Formula	Symmetry	Method	Transverse speed of sound in a polycrystal [km/s]	Elastic Debye temperature [K]
Li$_2$RbPSe$_2$S$_2$	Fmm2	DFT (PBEsol)	2.034	236.4